monoclinic ZrTaS4 (zirconium tantalum sulfide) in P2/m, no. 10 | r2SCAN+rVV10 | bare conduction-electron plasma energy E_p 3.39 eV | unscreened plasma energy (minimum over polarisation directions) 1.08 eV | lowest-energy plasmon 1.27 eV | width of the transparent region above the plasmon frequency 0.21 eV | solar absorptance α_s (opaque) 63 % | daylight transmittance of a 10 nm film 40 %
tetragonal ZrPd5Ge (zirconium palladium germanide) in P4/mmm, no. 123 | r2SCAN meta-GGA | bare conduction-electron plasma energy E_p 2.87 eV | unscreened plasma energy (minimum over polarisation directions) 2.74 eV | solar absorptance α_s (opaque) 43 % | daylight transmittance of a 10 nm film 13 % | spectral extent of optical hyperbolicity 0.00 eV | interband ε_2 averaged over 800–2500 nm 23
Sc2Rh4Pt2B in I4/mmm | r2SCAN meta-GGA | bare conduction-electron plasma energy E_p 4.69 eV | unscreened plasma energy (minimum over polarisation directions) 4.55 eV | lowest-energy plasmon 20.70 eV | solar absorptance α_s (opaque) 42 % | daylight transmittance of a 10 nm film 15 % | spectral extent of optical hyperbolicity 0.00 eV
monoclinic Ca5Al4 intermetallic in C2/m, no. 12 | r2SCAN meta-GGA | bare conduction-electron plasma energy E_p 2.59 eV | unscreened plasma energy (minimum over polarisation directions) 2.02 eV | lowest-energy plasmon 11.14 eV | −Re(ε)/Im(ε) at a wavelength of 633 nm 0.41 | solar absorptance α_s (opaque) 41 % | daylight transmittance of a 10 nm film 36 %